HSE gives V_O near the a-Al₂O₃/a-InGaZn₄O₇ interface (3.7 Å from interface 1 in a-InGaZn₄O₇, coordinated by 1 In and 3 Zn) (remark: one site in one model; one charge is only metastable; the glass itself may hold the carrier; not converged with the cell's size; a lower structure may be missing; this method missed its lab check) a +2/+1 trap level above the valence band edge of amorphous InGaZn₄O₇ of 2.48 eV, a depth of the (+2/+1) defect level below the conduction band edge of amorphous InGaZn₄O₇ of 0.00 eV, a +2/+1 trap level above the valence band edge of amorphous Al₂O₃ of 2.23 eV and a depth of the (+2/+1) defect level below the conduction band edge of amorphous Al₂O₃ of 3.21 eV.

TASK gives V_O near the a-HfO₂/a-InGaZn₄O₇ interface (layer: amorphous InGaZn₄O₇, distance from interface 1: 0.6 Å, bonded atoms: 1 Ga + 1 Hf + 1 Zn) (remark: one site in one model; the glass itself may hold the carrier; a nearby site is lower; a lower state of another sort isn't counted; includes a wider rearrangement of the stack; not converged with the cell's size; a lower structure may be missing; the same calculation in HSE06 missed its lab check) a +2/0 trap level above the valence band edge of amorphous InGaZn₄O₇ of 2.00 eV.